* hexagonal titanium tungsten carbide TiWC2 [P6_3/mmc]: r²SCAN bulk modulus 333 GPa
* hexagonal W2V3B4C3 [P-6m2], (20-25) face: r²SCAN surface energy 3.18 J/m²
* ZrTiSi [I4/mmm]: the learned potential PET-MAD, at its own relaxed structure and not DFT's volume in a learned potential, at its own relaxed structure 17.75 Å³ per atom, formation energy in a learned potential, at its own relaxed structures -0.816 eV per atom, energy above rivals in a learned potential, at its own relaxed structures 19 meV per atom
* rhombohedral strontium nickel aluminum silicide SrNiAlSi2 [R-3m]: r²SCAN density 4.07 g/cm³, cohesive energy 4.42 eV/atom, states at Fermi level 0.351 per eV per atom
* KHf10Ta20Te10 [I4/m]: r²SCAN net magnetic moment 0.00 μB per atom
* trigonal gallium niobium molybdenum oxide GaNbMoO7 [P-3]: r²SCAN+rVV10 net magnetic moment 0.00 μB per atom
* monoclinic barium iridium oxide Ba3IrO5 [C2/c]: r²SCAN+rVV10 (remark: the magnetic order is undecided) largest atomic moment 0.46 μB, magnetisation 0.03 T, lead of parallel spins over the best other order 0.0 meV per magnetic atom
* orthorhombic niobium cobalt arsenide NbCo2As3 [Pnma]: r²SCAN+rVV10 lead of parallel spins over the best other order -7 meV per magnetic atom
* CoNi5Si3 [P21/m]: r²SCAN density 7.61 g/cm³, energy above competing phases -2 meV/atom, cohesive energy 5.16 eV/atom, states at Fermi level 0.31 per eV per atom
* cubic VPbO3: r²SCAN density 8.74 g/cm³, energy above competing phases 70 meV/atom, cohesive energy 5.29 eV/atom, states at Fermi level 0.30 per eV per atom
* RuAu3P3 [P1]: r²SCAN+rVV10 formation energy -0.27 eV per atom
* Ni7Mn23O40 [P-1]: r²SCAN+U calculated least direct gap 0.57 eV